Simulation summary

At the PET-OMat-S (machine-learned potential) level, Cd5Sr [F-43m, cubic] (remark: without LO-TO splitting) shows a highest phonon wavenumber at q = 0 (without LO–TO splitting) of 159 cm^-1. At the r2SCAN level, FeGeAl [I4mm] (remark: without LO-TO splitting) shows a highest phonon wavenumber at q = 0 (without LO–TO splitting) of 404 cm^-1. At the PBEsol level, Fe4ULiSb4 [Cmmm, orthorhombic] (remark: without LO-TO splitting) shows a highest phonon wavenumber at q = 0 (without LO–TO splitting) of 262 cm^-1. At the PBEsol level, BiNb2O6 [C2/m, monoclinic] (remark: without LO-TO splitting) shows a highest phonon wavenumber at q = 0 (without LO–TO splitting) of 702 cm^-1. According to rVV10, C10H4F3NO2S [P2_1/c, monoclinic] (at p = 4 GPa) (remark: without LO-TO splitting) has a highest phonon wavenumber at q = 0 (without LO–TO splitting) of 3247 cm^-1. According to vdW-DF2, TiSiC2 [P-4m2, tetragonal] (remark: without LO-TO splitting) has a highest phonon wavenumber at q = 0 (without LO–TO splitting) of 721 cm^-1. According to SevenNet-l3i5 (machine-learned potential), Ag7Ir [Fm-3m, cubic] (remark: without LO-TO splitting) has a highest phonon wavenumber at q = 0 (without LO–TO splitting) of 157 cm^-1. At the SevenNet-0 (machine-learned potential) level, Ba4CoCuSi6 [Fmm2] (remark: without LO-TO splitting) shows a highest phonon wavenumber at q = 0 (without LO–TO splitting) of 323 cm^-1. At the SevenNet-0+D3(BJ) (machine-learned potential) level, Cs2MgCoAg2S4 [C222] (remark: without LO-TO splitting) shows a highest phonon wavenumber at q = 0 (without LO–TO splitting) of 306 cm^-1. According to MACE-MPA-0 (machine-learned potential), La2SnO2 [I4/mmm] (remark: without LO-TO splitting) has a highest phonon wavenumber at q = 0 (without LO–TO splitting) of 427 cm^-1. According to PET-OMat-S (machine-learned potential), Au7Zr [Fm-3m, cubic] (remark: without LO-TO splitting) has a highest phonon wavenumber at q = 0 (without LO–TO splitting) of 160 cm^-1. According to PET-OMat-S (machine-learned potential), Ag5Au2SnSb [Imm2] (remark: without LO-TO splitting) has a highest phonon wavenumber at q = 0 (without LO–TO splitting) of 127 cm^-1. At the SevenNet-0 (machine-learned potential) level, Cu3Ta [P6_3/mmc, hexagonal] (remark: without LO-TO splitting) shows a highest phonon wavenumber at q = 0 (without LO–TO splitting) of 208 cm^-1. According to PBEsol, PbMgLa2O5 [Immm] (remark: without LO-TO splitting) has a highest phonon wavenumber at q = 0 (without LO–TO splitting) of 736 cm^-1. According to SevenNet-l3i5 (machine-learned potential), Ga3Cu2Mg2 [C2/m, monoclinic] (remark: without LO-TO splitting) has a highest phonon wavenumber at q = 0 (without LO–TO splitting) of 230 cm^-1. At the PET-OMat-S (machine-learned potential) level, Sn2Ni2Au [Pmma, orthorhombic] (remark: without LO-TO splitting) shows a highest phonon wavenumber at q = 0 (without LO–TO splitting) of 221 cm^-1. According to MACE-MPA-0 (machine-learned potential), Ni2RhFe5 [I4/mmm, tetragonal] (remark: without LO-TO splitting) has a highest phonon wavenumber at q = 0 (without LO–TO splitting) of 247 cm^-1. At the PBEsol level, AlRu3U2 [P6_3/mmc, hexagonal] (remark: without LO-TO splitting) shows a highest phonon wavenumber at q = 0 (without LO–TO splitting) of 443 cm^-1. At the PET-OMAD-S (machine-learned potential) level, Bi2Ag2CaLi2 [R-3m, rhombohedral] (remark: without LO-TO splitting) shows a highest phonon wavenumber at q = 0 (without LO–TO splitting) of 317 cm^-1. According to PBEsol, BiAsS4 [I-4, tetragonal] (remark: without LO-TO splitting) has a highest phonon wavenumber at q = 0 (without LO–TO splitting) of 387 cm^-1. According to SevenNet-0 (machine-learned potential), TiNiCuAl [P-3m1] (remark: without LO-TO splitting) has a highest phonon wavenumber at q = 0 (without LO–TO splitting) of 334 cm^-1. According to PBEsol, InCuAg2 [P4/mmm, tetragonal] (remark: without LO-TO splitting) has a highest phonon wavenumber at q = 0 (without LO–TO splitting) of 176 cm^-1. According to optB86b-vdW, PdLuLiGe [F-43m, cubic] (remark: without LO-TO splitting) has a highest phonon wavenumber at q = 0 (without LO–TO splitting) of 350 cm^-1. According to PET-MAD-S 1.6 (machine-learned potential), InCd2AuSe4 [Cm, monoclinic] (remark: without LO-TO splitting) has a highest phonon wavenumber at q = 0 (without LO–TO splitting) of 212 cm^-1.